Calculated properties

- YFeNi3Pt (space group P-6m2): SevenNet-0 (machine-learned potential) shear modulus (Hill average) 51.34 GPa, Young's modulus (Hill average) 138.4 GPa, elastic constant C11 210.3 GPa, elastic constant C12 111.1 GPa, elastic constant C13 116.9 GPa, elastic constant C33 270.4 GPa
- Sr2ScVO6 (space group I4/m): DFT (PBE) shear modulus (Hill average) 49.84 GPa, Young's modulus (Hill average) 134.8 GPa, elastic constant C11 257.7 GPa, elastic constant C12 83.53 GPa, elastic constant C13 102.8 GPa, elastic constant C33 281.0 GPa
- GaK2CsCl6 (space group Fm-3m): DFT (PBEsol) theoretical band gap 3.70 eV
- MgZn3F8 (space group Immm): DFT (PBEsol) bulk modulus 109 GPa
- hcp magnesium metal (space group P63/mmc): LAK density of states within about 0.4 eV of the Fermi level 0.335 states/eV per atom
- Mo2S3Se (space group P3m1), neutral S vacancy (site 2 of 3), 24-atom cell: PBE+D3(BJ) mean outward shift of the defect site's first shell of neighbours -0.029 Å, largest shift of a host atom 0.036 Å
- Ti2CO (space group R-3m): MACE-MPA-0 (machine-learned potential) formation energy -1.88 eV/atom
- Co3S4 (space group I41/amd): DFT (PBEsol) lattice constant a 6.469 Å, lattice constant c 9.148 Å
- Re2RbCsN4F4 (space group C2): PET-MAD-S 1.6 (machine-learned potential) volume 18.4 Å³/atom
- Ti2HfN3 (space group P-3m1), Vac_Hf (q = 0) defect, calculated in a cell of 24 atoms: DFT (PBE) density of states within about 0.4 eV of the Fermi level 0.344 states/eV per atom
- YSc2In2N5 (space group C2/m), (100) surface, 14.0 Å film: DFT (PBEsol) surface energy 2.28 J/m2
- AlInN2 (space group Pmn21): rSCAN theoretical band gap 1.38 eV [experiment: Al0.5In0.5N (alloy, wurtzite, P63mc): optical gap 2.56 eV (film, sputtered on sapphire, degenerate n-type 10^20-10^21 cm-3, Burstein-Moss shifted)]